First-principles data

- MgHgS2 (P-4m2), -2% biaxial strain in the (001) plane: PBEsol on HSE06 bands + SOC electron mobility at 300 K (mean over directions) 192.0 cm²/(V s), electron mobility at 300 K (in the strained plane, on average) 186.3 cm²/(V s), electron mobility at 300 K (normal to the strained plane) 203.5 cm²/(V s)